First-principles data

Compound  Case  Functional  Remark  Oxygen binding energy (positive when bound, relative to the free atom) for a charge-conserving reaction at q = +1 [eV]
N vacancy with added O near the Si$_3$N$_4$/Si(001) interface  0.3 Å into the amorphous Si3N4 from interface 1  DFT-r2SCAN  one site in one model; a nearby site is lower; a lower state of another sort isn't counted; the defect moves or rebonds away from this site; includes a wider rearrangement of the stack; its depth differs with its charge; not checked against measurements  10.88